Calculated properties

DFT-r2SCAN gives the (110) face of orthorhombic Y₂Ni₃Si₅ in Ibam, No. 72 (outermost layer half a layer of Y, subsurface Si and, on the other side, outermost layer half a layer of Y, subsurface 2 Si) a mean surface energy of 1.72 J/m² and a mean tensile surface stress averaged over directions of 1.4 N/m.